DFT results

r2SCAN+rVV10 gives Sr$_{3}$GaBi (C2/m, #12) a magnetization M of 0.00 μ_B/atom. r2SCAN gives Sr$_{5}$Ca$_{7}$ (Pmm2, #25) a magnetization M of 0.00 μ_B/atom. r2SCAN gives Sr2CaAg (P4mm) a magnetization M of 0.01 μ_B/atom. r2SCAN+U gives Ba2Fe3O8 (P-1) a magnetization M of 0.00 μ_B/atom. r2SCAN predicts that Li$_{2}$MgPuO$_{4}$ (I-4m2, #119) has a magnetization M of 0.50 μ_B/atom. r2SCAN gives Ba$_{2}$Sr$_{13}$ (P-1, #2) a magnetization M of 0.00 μ_B/atom. r2SCAN+rVV10 gives La$_{3}$AuO (Cmcm, #63) a magnetization M of 0.00 μ_B/atom. r2SCAN+rVV10 predicts that La$_{6}$SiP$_{4}$ (Cmcm, #63) has a magnetization M of 0.00 μ_B/atom. r2SCAN gives NiPd$_{2}$Pt$_{9}$ (P4/mmm, #123) a magnetization M of 0.00 μ_B/atom. r2SCAN predicts that NpAs (neptunium arsenide) (Fm-3m, #225) has a magnetization M of 1.98 μ_B/atom. r2SCAN gives RbCl$_{2}$F$_{8}$ (C2/m, #12) a magnetization M of 0.00 μ_B/atom. r2SCAN gives CrAs2F (P-1) a magnetization M of 0.00 μ_B/atom. r2SCAN+rVV10 gives BaSr2Al2 (Cmc21) a magnetization M of 0.00 μ_B/atom. r2SCAN+rVV10 gives Ca$_{4}$SiN (Cmcm, #63) a magnetization M of 0.00 μ_B/atom. r2SCAN gives La5PdCu2 (I4/mcm) a magnetization M of 0.00 μ_B/atom. r2SCAN+rVV10 gives NaBa$_{3}$N (P6$_{3}$/mmc, #194) a magnetization M of 0.00 μ_B/atom.